Calculated properties

| formula | system | functional | remark | min. principal dielectric constant (static) | middle eigenvalue of ε$_{static}$ | largest principal component of the total (electronic + ionic) static dielectric tensor |
|---|---|---|---|---|---|---|
| perovskite-type BaTiO$_{3}$/BaSnO$_{3}$ superlattice with (111) interfaces | alternating 2 and 2 cation layers, zero-stress cell, space group R-3m, pseudocubic axes a ≤ b ≤ c, single domain, 0 K, constant strain | PBEsol | the same calculation in r2SCAN+rVV10 missed its lab check | 44.6 | 810 | 810 |